Simulation summary

Compound & Symmetry & Case & Theory & Remark & Result \\
\hline
monolayer puckered SnS (free-standing) containing Sb_Sn & - & - & rev-vdW-DF2 & - & q at E$_F$ = E$_{VBM}$ + E$_g$/2 1 e \\
rutile cell of 8 TiO$_2$ formula units with 2 Ti replaced with Ga and 1 O atom removed & - & lowest-energy configuration found, (001) film under -2% biaxial strain, space group Cm, ideal rutile axes with a ≤ b, single domain at 0 K and constant strain & LDA & the same calculation in r2SCAN+rVV10 missed its lab check; functionals disagree on whether it's polar; undoped rutile TiO2 comes out much too soft & min. principal dielectric constant (static) 49.9; intermediate principal static dielectric constant 70.7; static dielectric constant ε$_s$ (largest principal component) 540 \\
the reaction MoO(NH3)(OH)* → MoO(H2O)(NH2)* on Mo/N-terminated β-Mo2N(001) & - & - & harmonic transition-state theory on optB88-vdW//rev-vdW-DF2 & the same calculation in rev-vdW-DF2 missed its lab check on barriers; only an estimate, as no saddle converged & log10(k$_1$/s⁻¹), forward step, T = 200 °C -0.8; log10(k$_1$/s⁻¹), forward step, T = 300 °C 1.5; log10(k$_1$/s⁻¹), forward step, T = 400 °C 3.2; log10 k$_r$ (s⁻¹) for the reverse reaction at 300 °C 5.9 \\
amorphous-phase InGaZnO$_4$ & - & reaction In-O + H2O → In-OH + H-O of one molecule with one In-O bond, for a single typical 2.19 Å bond, target In 6-fold coordinated by O, leaving O 4-fold by In at 108°, 112° and 139° to the bond & PBE0-D3(BJ) on r2SCAN+rVV10 geometries & a learned potential made the glass & computed band gap at Γ of the host cell before the molecule is added 3.42 eV; computed Γ–Γ gap of the periodic cell at the reactant-complex geometry 3.43 eV \\
gas-phase ion-pair formation e⁻ + SiMe2(OtBu) → SiMe2⁻ + OtBu⁺ (rearranged) + e⁻ & - & - & ωB97M-V//ωB97X-D3(BJ) & not checked against measurements & thermochemical reaction threshold ΔE(0 K) 9.17 eV \\
BCl3 adsorbed on Si(100)-(2×1), with one F on each dimer atom & - & coverage 0.85 per nm², reacted: split into BFCl2 (with F from the surface, unbound) and Cl (on Si), 1 B-Cl bond opened & rev-vdW-DF2//r2SCAN+rVV10 & not checked against measurements; other products may be lower & reactive adsorption energy from the gas (negative if exothermic) -0.65 eV \\
zinc-blende-type AlN alloyed with Y at a cation fraction of 33.3% & - & fully relaxed Al$_{32}$Y$_{16}$N$_{48}$ supercell, one special quasi-random structure & r2SCAN+rVV10 & not checked against measurements & a 4.649 Å \\
an adlayer of CN on Ir(211) & - & 1.09 nm² cell & rev-vdW-DF2 & - & adsorbate formation energy, averaged over all adsorbates at 0.9/nm², with respect to CH$_4$(g), NH$_3$(g) and H$_2$(g) 1.57 eV; adsorbate formation energy, averaged over all adsorbates at 2.7/nm², with respect to CH$_4$(g), NH$_3$(g) and H$_2$(g) 1.63 eV; adsorbate formation energy, averaged over all adsorbates at 4.6/nm², with respect to CH$_4$(g), NH$_3$(g) and H$_2$(g) 1.93 eV; adsorbate formation energy, averaged over all adsorbates at 5.5/nm², with respect to CH$_4$(g), NH$_3$(g) and H$_2$(g) 2.00 eV; adsorbate formation energy, averaged over all adsorbates at 6.4/nm², with respect to CH$_4$(g), NH$_3$(g) and H$_2$(g) 2.10 eV; adsorbate formation energy, averaged over all adsorbates at 8.2/nm², with respect to CH$_4$(g), NH$_3$(g) and H$_2$(g) 2.26 eV \\
gaseous InMe2(SiH3) & - & name: dimethyl(silyl)indium & ωB97X-D3(BJ) & - & zero-point energy correction 2.585 eV \\
polar orthorhombic Hf$_{0.5}$Zr$_{0.5}$O$_2$ containing Ge on 3.12% of cation sites and uncompensated V_O on 1.56% of O sites & - & no applied stress, one quasirandom Zr$_{16}$Hf$_{15}$GeO$_{63}$ supercell, single-domain homogeneous reversal, Pbcm-mediated, O crossing from one side of the cation planes to the other & LDA & the same calculation in r2SCAN+rVV10 missed its lab check; real films switch at far lower fields & intrinsic coercive field from the maximum slope of the switching path, forward 15.6 MV/cm; intrinsic switching field from the maximum slope of the energy path, backward 16.6 MV/cm \\
Heusler LuAu$_2$In & - & after r2SCAN structural relaxation & PBEsol & - & specific Sharvin conductance, (001) plane 0.682 ×10¹⁵ S/m²; specific Sharvin conductance, (110) plane 0.689 ×10¹⁵ S/m²; specific Sharvin conductance, (111) plane 0.727 ×10¹⁵ S/m² \\
interstitial H at the (211) twin boundary in θ-CuAl2 & - & 1 solute atom per 0.74 nm² & r²SCAN & not checked against measurements & Rice-Wang strengthening energy per solute atom (positive = strengthening, negative = embrittling), solute in its most stable site on either fracture surface -0.53 eV; change in work of separation per unit area (solute at its most stable site on either fracture surface) -0.12 J m-2; E$_{seg}$^FS (interstitial in bulk CuAl$_2$ → lowest-energy site on either fracture surface, negative = bound) -0.66 eV \\
OH-covered monoclinic HfO$_2$($\bar{1}$11) (2.3 terminal OH nm⁻², 2.3 bridging OH nm⁻²) & - & band of the bend of CH bonded to two C (mixed with the C-C stretch of CH bonded to two C; the 5th highest in wavenumber of 9 such; one mode per cell) at the reacting site after the step OH* + aniline → NHPh* + H2O, supercell cross-section 1.3 nm² & PBEsol & not checked against measurements; the product may have lower forms & absolute IR intensity A per cell (E-field perpendicular to the surface) 0.1 km/mol \\
H$_2$ on the unhydroxylated clean wz-ZnO(10$\bar{1}$0) surface & - & undissociated, 0.75 molecules/nm² & r2SCAN+rVV10 & - & adsorption energy, defined as E(adsorbate/surface) − E(surface) − E(free adsorbate) -0.21 eV \\
fluorinated α-Al2O3(1-102), with 8.2 terminal F and 8.2 bridging F per nm² & - & surface Al atom (bonded to 3 F and 3 O; 1.6 Å below the surface's top heavy atom; one of 10 alike) & r2SCAN ΔSCF on r2SCAN+rVV10 geometries & its lab check passed, but had no case like this; the surface is metastable, as it has a lower form; its calibration, in a metal, may not carry over & Al 2p3/2 binding energy (referenced to the vacuum level, calibrated to one measured line) 84.54 eV \\
amorphous indium gallium zinc oxide with an atomic ratio of In:Ga:Zn = 10:1:1 & - & In atom (neighbours O at 1.98, 2.05, 2.08 and 2.10 Å; nearest metal Ga at 3.17 Å; 3.45 Å from the defect) at interstitial H (charge +1; as a hydroxyl; nearest metals In at 2.6 Å, In at 2.6 Å, Ga at 2.7 Å, In at 3.1 Å and Zn at 3.2 Å) & LAK ΔSCF on r2SCAN geometries & not checked against measurements; a learned potential made the glass; without the cell's charged background, about 0.2 eV higher per unit of positive charge & In 3d core-level shift (CLS) from the mean In binding energy in the pristine film 0.22 eV \\
adsorbed layer of Br atoms on Mo(110) & - & cell cross-section 1.12 nm^2 & rev-vdW-DF2 & - & WF at 8.0 per nm² 4.31 eV; q$_{Bader}$ per adsorbate (average, 8.0 nm⁻²) -0.47 e; WF at 8.9 per nm² 4.28 eV; q$_{Bader}$ per adsorbate (average, 8.9 nm⁻²) -0.46 e; WF at 10.7 per nm² 5.10 eV; q$_{Bader}$ per adsorbate (average, 10.7 nm⁻²) -0.41 e \\
gas-phase reaction Ti(N(CH3)2)4 → Ti(CH3NCH2)(N(CH3)2)2 + HN(CH3)2 & - & - & optB88-vdW//PBE0-D3(BJ) & not checked against measurements & ΔH_298K of reaction 215.3 kJ mol⁻¹ \\
amorphous indium gallium zinc oxide with an atomic ratio of In:Ga:Zn = 2:1:1 & - & Ga atom (bonded to 4 O; 3.14 Å from the defect) at interstitial H (charge +1; as a hydroxyl; nearest metals Zn at 2.4 Å, Ga at 2.5 Å, In at 2.7 Å, Zn at 2.8 Å and Ga at 3.1 Å) & r²SCAN & such values missed their lab check; a learned potential made the glass; the sign means little, as η is near 1 & C_Q (e²qQ/h) of ⁷¹Ga -19.2 MHz; η$_Q$ 0.98 \\
gas-phase reaction Ta(NtBu)Et3 → Ta(NtBu)Et2 + Et & - & - & r2SCAN-D4//PBE0-D3(BJ) & - & bond dissociation enthalpy at 298 K 285.9 kJ mol⁻¹ \\
non-crystalline In-Zn oxide of metal composition In:Zn = 1:1 & - & Zn atom (bonded to 4 O at 1.99 to 2.05 Å), defect-free, melt-quenched sample 3 & r²SCAN & such values missed their lab check; a learned potential made the glass; the sign means little, as η is near 1 & ⁶⁷Zn NQCC (C_Q) 21.0 MHz; η$_Q$ 0.93 \\
gas-phase dissociative ionization e⁻ + Ru(allyl)Cl(CO)2 → Ru(allyl)(CO)2 + Cl⁺ + 2 e⁻ & - & - & B2GP-PLYP-D3(BJ)//ωB97X-D3(BJ) & not checked against measurements & thermochemical reaction threshold ΔE(0 K) 16.05 eV \\
C & Fd$\bar{3}$m & uniaxial strain ε$_{zz}$, z ⊥ (111), ε$_{xx}$ = ε$_{yy}$ = ε$_{xy}$ = 0 & r²SCAN & on a k-mesh that may miss the band edges & computed E$_{gap}$ (tensile strain = 0%) 4.36 eV; computed E$_{gap}$ (tensile strain = 1.2%) 4.32 eV; computed E$_{gap}$ (tensile strain = 3%) 4.26 eV; computed E$_{gap}$ (tensile strain = 6%) 4.05 eV; computed E$_{gap}$ (tensile strain = 9%) 3.06 eV; computed E$_{gap}$ (tensile strain = 12%) 1.68 eV \\
ZrSiO4 & I41/amd & vacancy of Si, charge -1, spin 1/2, about C1 symmetry, nucleus: O with 1 O at 1.31 Å, part of the defect and with the most spin & HSE06 & the state is in doubt & p-projected spin magnetization within the atom's PAW sphere 0.562 electrons \\
gas-phase dissociation AlCl2(StBu) → AlCl2 + StBu & - & - & ωB97M-V//ωB97X-D3(BJ) & not checked against measurements & bond strength (BDE, 0 K) 3.90 eV \\
β-Si$_3$N$_4$ & P6$_3$/m & nearest-neighbor O$_\text{N}$–P$_\text{Si}$ pair, charge -1, spin 1/2, on the N site with 3 Si at a mean 1.73 Å, about C1 symmetry, nucleus: N with 3 Si at 1.72 to 1.74 Å, 3.03 Å from the atom with the most spin & PBEsol on HSE06 geometries & this charge is never the stable one & ¹⁴N Fermi contact hyperfine constant 4.02 MHz; axial part b of the ¹⁴N hyperfine interaction (A∥ = a$_{iso}$ + 2b) 1.77 MHz; ¹⁴N quadrupole coupling constant e²qQ/h -2.26 MHz; spin density integrated over the atom's Voronoi cell 0.044 electrons \\
decomposition of surface-bound SiH$_3$OH to surface-bound SiH$_3$ and OH on silicon-terminated tetragonal WSi$_2$(112) & - & - & harmonic transition-state theory on r2SCAN+rVV10//rev-vdW-DF2 & the same calculation in rev-vdW-DF2 missed its lab check on barriers & log10(k$_1$/s⁻¹), forward step, T = 200 °C 6.4; log10(k$_1$/s⁻¹), forward step, T = 300 °C 7.3; log10(k$_1$/s⁻¹), forward step, T = 400 °C 7.9; lg(k$_{rev}$/s⁻¹) at 300 °C, site-normalised, unit coverages -2.5; log10 of the reaction probability per incident gas molecule at 300 °C -3.3 \\
gas-phase dissociation MoCp(allyl) → Mo(allyl) + Cp & - & - & ωB97M-V//ωB97X-D3(BJ) & not checked against measurements; a ground state's spin is unsure & bond strength (BDE, 0 K) 4.36 eV \\
gaseous MnBr & - & name: manganese monobromide & ωB97M-V//ωB97X-D3(BJ) & - & Mn(4s) character of the hole left by vertical ionisation 68 %; Br(4p) character of the hole left by vertical ionisation 18 %; ionized-orbital character not attributable to occupied free-atom shells (vertical ionization) 12 %; rms radius of the orbital vacated by ionization without geometry relaxation 1.9 Å \\
reaction of adsorbed Si$_2$H$_6$ with adsorbed I to form adsorbed SiH$_3$SiH$_2$ and HI on the Si-terminated (210) surface of HfSi (lattice constants b < c < a) & - & - & harmonic transition-state theory on rev-vdW-DF2 & this method missed its lab check on barriers & log10 of the forward rate constant in s⁻¹ at 200 °C, per site at unit coverages -0.8; log10 of the forward rate constant in s⁻¹ at 300 °C, per site at unit coverages 1.8; log10 of the forward rate constant in s⁻¹ at 400 °C, per site at unit coverages 3.6; lg(k$_{rev}$/s⁻¹) at 300 °C, site-normalised, unit coverages 8.5 \\
orthorhombic (Pca2_1) HfO$_2$(001) ferroelectric capacitor with W(110) electrodes at zero bias & - & 8 cation layers thick, bcc W strained to match the film, single domain with abrupt interfaces, polarization relative to cubic fluorite & RPBE on r2SCAN+rVV10 geometries & the same calculation in r2SCAN+rVV10 missed its lab check; includes any change in the interface's bonding & change in electron barrier height on polarisation reversal (pointing away from the electrode minus towards it) -0.26 eV \\
dual cation-doped m-HfO$_2$ (P21/c) with Al on 6.25% and Sc on 6.25% of cation sites and charge-compensating vacancies on 3.12% of O sites & - & fully relaxed Hf$_{28}$Al$_2$Sc$_2$O$_{62}$ supercell, one special quasi-random structure & r²SCAN & - & one third of the trace of the static dielectric tensor at fixed strain 18.0; ε$_{min}$^S (static, smallest principal value) 15.3; intermediate principal static κ at fixed strain 18.4; ε$_{max}$^S (static, largest principal value) 20.2 \\